{"compound": "chlorinated monoclinic HfO2(-111), with 2.3 terminal Cl and 6.9 bridging Cl per nm²", "system": "reaction Cl* + Hf(OtBu)4 → OtBu* + HfCl(OtBu)3 (Hf(OtBu)4 = tetrakis(tert-butoxo)hafnium), 1.31 nm² cell, gas at 10 Pa", "method": "transition-state theory on r²SCAN+rVV10", "remark": "this method missed its lab check on sticking probabilities; a higher saddle may lie on the way; crowded by its periodic images; includes the strain of a crowded layer", "log10 of the net rate per site in s⁻¹ at 150 °C, ignoring competing reactions": -23.5, "log10 of the net rate per site in s⁻¹ at 250 °C, ignoring competing reactions": -20.3, "log10 of the net rate per site in s⁻¹ at 350 °C, ignoring competing reactions": -18.1, "log10 of the net rate per site in s⁻¹ at 450 °C, ignoring competing reactions": -16.5}